AlHF(a) → AlH(a) + F(a) on the Pt(111) facet was studied in harmonic transition-state theory on optB88-vdW//rev-vdW-DF2 (remark: the same calculation in rev-vdW-DF2 missed its lab check on barriers; the saddle has no imaginary mode on a rigid slab), where its log10 of the forward rate constant in s⁻¹ (200 °C) equals -5.3, its log10 of the forward rate constant in s⁻¹ (300 °C) equals -2.3, its log10 of the forward rate constant in s⁻¹ (400 °C) equals -0.2 and its log10 of the backward rate constant in s⁻¹ (300 °C, per site at unit coverages) equals 11.0.
Within DFT-r2SCAN, a Ga atom (bonded to 4 O; 3.22 Å from the defect) at interstitial H (charge +1; as a hydroxyl; nearest metals Ga at 2.3 Å, Ga at 2.5 Å, Ga at 2.6 Å, Ga at 3.0 Å and Ga at 3.2 Å) in amorphous In-Ga oxide (In:Ga = 1:5) (remark: not checked against measurements; a learned potential made the glass; without the cell's charged background, about 0.2 eV higher per unit of positive charge; with the core hole its sign may differ) is found to have an initial-state Ga 1s binding-energy shift (relative to its element's mean in the defect-free film) of -0.35 eV and an initial-state Ga 1s binding-energy shift (relative to the same atom without the defect) of 0.37 eV.
Within r2SCAN+rVV10//rev-vdW-DF2, the reaction CH3NCH2* → CH3NCH* + H* on Ni(111) (remark: not checked against measurements) is found to have a reaction energy (each species adsorbed separately) of -0.46 eV.
Within transition-state theory on r2SCAN+rVV10 with PBEsol's prefactor, a single Sb adatom at an A step (with a square microfacet) of Ru(0001) (remark: this method missed its lab check on barriers; the slab's magnetism may be an artefact) is found to have a rate per path of hopping along the step's foot (25 °C) of 140 s⁻¹, a rate per path of hopping along the step's foot (100 °C) of 17000 s⁻¹, a rate per path of hopping along the step's foot (250 °C) of 4e+06 s⁻¹ and a rate per path of hopping along the step's foot (400 °C) of 8.3e+07 s⁻¹.
A surface Zr atom (bonded to 4 O, and to 2 O of the adsorbate; 0.8 Å below the adsorbate-free surface's top heavy atom) beside reacted acetylacetone (enol) (split into C5H7O2 (on Zr) and H (on O)) on bare monoclinic ZrO2(001) (coverage 0.93 per nm²) was studied in PBEsol ΔSCF on r2SCAN+rVV10 geometries (remark: its lab check passed, but had no case like this; the surface is metastable, as it has a lower form; other products may be lower; less sure for a transition metal in a compound), where its core-level Zr 3d5/2 binding-energy shift (relative to the substrate's own line) equals -0.02 eV.
Within r2SCAN-D4//ωB97X-D3(BJ), the gas-phase dissociative ionization e⁻ + MnCp(CO)2(NCMe) → MnCp(CO)(NCMe)⁺ + CO + 2 e⁻ (NCMe: acetonitrile) (remark: not checked against measurements; a ground state's spin is unsure) is found to have a thermochemical threshold energy at 0 K of 8.14 eV.
Within PBEsol + defect scattering theory, a missing silicon atom paired with interstitial nitrogen in LaSi$_{2}$ (I4$_{1}$/amd, tetragonal) (in a hole beside the vacant site) (remark: not checked against measurements) is found to have a residual resistivity in the dilute limit (averaged over directions) of 29.1 μΩ cm per at.%.
Within PW6B95-D3(BJ)//ωB97X-D3(BJ), the reactant complex of the gas-phase oxidative addition TaHCp2 + Cl2 → TaHCp2Cl2 (triplet) (remark: not checked against measurements; strong spin-orbit coupling is left out) is found to have an enthalpy at 298 K relative to the separated reactants of -11.1 kJ/mol.
Within r2SCAN+rVV10 on r2SCAN geometries, the recoil ejection of Cl from the surface of aluminum (100) (clean starting surface, added chlorine coverage 0.8 nm⁻²) (1.27 nm² slab at 0 K, outermost Cl launched along the outward normal, 2 bonds to substrate Al) (remark: the same calculation in r2SCAN missed its lab check on differences between elements' cohesive energies) is found to have a frozen-atom removal energy (to take neutral Cl far away with every atom frozen) of 3.54 eV.
the reaction NO* → N* + O* on Al/Cu-terminated η2-CuAl(001) (axes b < c < a) was studied in rev-vdW-DF2 (remark: not checked against measurements), where its reaction energy (each species adsorbed separately) equals -2.46 eV.
Within transition-state theory on HSE06-D3(BJ)//r2SCAN+rVV10, the ligand transfer F* + Si(CH3)4 → CH3* + SiF(CH3)3, which hands CH3 to a top Hf atom (originally bonded to 6 F) on amorphous HfOF2 (1.39 nm² cell) (remark: r2SCAN+rVV10 missed its lab check on barriers; a higher saddle may lie on the way; one site of one small amorphous model; the barrier may be largely the molecule's release from another site) is found to have a log10 of the rate constant of crossing the barrier in s⁻¹ (from the adsorbed state, 150 °C) of -13.3, a log10 of the rate constant of crossing the barrier in s⁻¹ (from the adsorbed state, 250 °C) of -8.5 and a log10 of the rate constant of crossing the barrier in s⁻¹ (from the adsorbed state, 350 °C) of -5.2.
the ligand exchange reaction [NiBr(H$_{2}$O)$_{5}$]⁺ + Br⁻ → [NiBr$_{2}$(H$_{2}$O)$_{4}$] + H$_{2}$O in water was studied in ωB97M-V/SMD//B3LYP-D4 with 12 explicit outer waters (remark: this method missed its lab check; the method's mean absolute error on like measurements is 2.5 log units), where its log10 of the binding constant at 25 °C equals -2.2 and its standard Gibbs energy of reaction at 25 °C equals 12.4 kJ/mol.
the reaction Ti(CH3CH(CH3)O)4* → Ti(CH3CH(CH3)O)3(CH3C(CH3)O)* + H* on Si-terminated C54-TiSi2(111) precovered with 17.6 Ti per nm² (1.82 nm² cell) was studied in optB88-vdW//rev-vdW-DF2 (remark: the same calculation in rev-vdW-DF2 missed its lab check on clean surfaces' barriers; an adsorbed state may be short-lived; the surface itself rearranges; only an estimate, as no saddle converged), where its activation barrier from the adsorbed reactant equals 0.46 eV.
Within PBEsol + harmonic transition-state theory on rescaled r2SCAN geometries and vibrations, N migration by the interstitial mechanism in NbAl3 (I4/mmm) (in the fastest direction, within the (001) plane) (remark: not checked against measurements) is found to have a log10 of the diffusivity in m²/s (100 °C) of -23.8, a log10 of the diffusivity in m²/s (400 °C) of -15.8, a log10 of the diffusivity in m²/s (800 °C) of -12.0, an activation energy of diffusion (Arrhenius slope at 400 °C) of 1.34 eV and a log10 of the diffusion prefactor D0 in m²/s (400 °C) of -5.7.
Within DFT-r2SCAN, a missing carbon atom paired with a germanium atom occupying a silicon lattice site in 4H-SiC (4H host, defect charge -2, C site (C–Si 4 × 1.89 Å) and Si site (Si–C 4 × 1.89–1.90 Å)) is found to have a Bader charge of Si (one atom 1.8 Å from the defect's centre) of 1.83 e, a Bader charge of Si (mean over 2 atoms 2.4 Å from the defect's centre) of 1.69 e, a Bader charge of C (mean over 3 atoms 2.5 Å from the defect's centre) of -2.50 e, a Bader charge of Si (one atom 3.0 Å from the defect's centre) of 2.77 e, a Bader charge of C (mean over 2 atoms 3.1 Å from the defect's centre) of -2.67 e and a Bader charge of C (mean over 2 atoms 3.2 Å from the defect's centre) of -2.71 e.
A surface Ga atom (bonded to 3 O, and to O of the adsorbate; 0.2 Å below the adsorbate-free surface's top heavy atom) beside intact adsorbed MeOH on bare β-Ga2O3(010) (coverage 0.73 per nm²) was studied in r2SCAN on r2SCAN+rVV10 geometries (remark: the surface is metastable, as it has a lower form), where its Bader charge of Ga (ground state) equals 1.88 e and its Bader charge of Ga (with the core hole, counting its charge) equals 2.28 e.
Within rev-vdW-DF2 on r2SCAN+rVV10 geometries, one Cl2 molecule in amorphous GeS2 (at one cell's bottleneck, centred 1.91 Å from the nearest atom of the undisturbed glass, closest contact Cl to S 3.06 Å) (remark: not checked against measurements; a learned potential made the glass; for the intact gas, which may also react with the glass) is found to have a barrier to permeation (highest point of the easiest path through the glass, relative to the free gas) of 0.75 eV and a barrier to diffusion (highest point of the easiest path through the glass, relative to the lowest site) of 1.31 eV.
Within binary-encounter-Bethe (BEB) theory on G0W0 levels//ωB97X-D3(BJ), gaseous ZrCl(NH2) (name: amidochlorozirconium) (remark: not checked against measurements; a ground state's spin is unsure) is found to have an electron-impact ionization rate coefficient (Maxwellian electrons, kT = 2 eV) of 1.3e-15 m³/s, an electron-impact ionization rate coefficient (Maxwellian electrons, kT = 3 eV) of 6.6e-15 m³/s, an electron-impact ionization rate coefficient (Maxwellian electrons, kT = 5 eV) of 2.9e-14 m³/s and an electron-impact ionization rate coefficient (Maxwellian electrons, kT = 10 eV) of 1.1e-13 m³/s.
gaseous SiEt (name: ethylsilicon) was studied in G0W0@ωB97X-D3(BJ)//ωB97X-D3(BJ) (remark: not checked against measurements), where its binding energy of occupied level 1 (counted from the highest, with levels of like energy grouped) equals 7.2 eV, its binding energy of occupied level 2 (counted from the highest, with levels of like energy grouped) equals 9.3 eV, its binding energy of occupied level 3 (counted from the highest, with levels of like energy grouped) equals 9.7 eV, its binding energy of occupied level 4 (counted from the highest, with levels of like energy grouped) equals 12.9 eV, its binding energy of occupied level 5 (counted from the highest, with levels of like energy grouped) equals 13.2 eV and its binding energy of occupied level 6 (counted from the highest, with levels of like energy grouped) equals 13.7 eV.
Within r2SCAN on HSE06 geometries, Ru on Al's site in wurtzite AlN (P63mc) (charge -1, spin 1, about C3v symmetry, nucleus: N with 4 Al at 1.86 to 1.89 Å, 4.8 Å from the atom with the most spin, mean of 6 alike) (remark: the ground state is unsure) is found to have a quadrupole coupling eQVzz/h of ¹⁴N of -0.41 MHz and a net spin on the atom (in its Voronoi cell) of 0.007 electrons.
the gas-phase dissociative electron attachment e⁻ + La(vinyl)3 → La(vinyl)2⁻ + C2H3 was studied in PBE0-D3(BJ)//ωB97X-D3(BJ) (remark: not checked against measurements), where its thermochemical threshold energy at 0 K equals 2.68 eV.
An unsupported (100) film with a thickness of 1.22 nm, made of PtAl (P2$_{1}$3, cubic) (10-atomic-layer slab, both surfaces Al/Pt-terminated and cut 0.92 Å above the next Al/Pt layer, ordered Cl adlayer on the top surface at 4.2 atoms/nm²) was studied in RPBE on rescaled r2SCAN geometries (remark: not checked against measurements), where its adsorption energy per Cl atom (against ½ Cl2, negative if bound, without zero-point energy) equals -1.80 eV.
Within rev-vdW-DF2, the reaction Al(EtCp)Cl* → AlCl* + (EtCp)* on Al-terminated NiAl(100) (remark: this method puts whole depositions too far uphill; an adsorbate's ring lies on the surface, and has nearly left its metal) is found to have a reaction energy (each species adsorbed separately) of -0.86 eV.
Within r2SCAN+rVV10, the band of the Si-O stretch of O bonded to In and Si (one mode per cell) at the reacting site before the step In-O-H* + HfCl4 → In-O-HfCl3* + HCl (earlier: InMe3 binds at O-H and loses Me as CH4, then H2O replaces the grafted group's Me with OH, releasing CH4 (twice)) on OH-terminated α-cristobalite SiO$_{2}$(101) with 4.9 single Si-OH groups per nm² (1.6 nm² supercell) (remark: such values missed their lab check in r2SCAN+rVV10) is found to have a harmonic wavenumber of 1046 cm-1 and a harmonic wavenumber with D in place of H of 1047 cm-1.